PBEsol gives CuFeO2 (P63/mmc) (spins parallel) an a of 2.780 Å, a lattice constant c of 11.54 Å, a mass per unit volume of 6.508 g/cc and an average distance from each atom to its closest neighbor of 1.864 Å. Experimentally, CuFeO2 (delafossite, R-3m) has a density of 5.41 g/cm³ (natural mineral).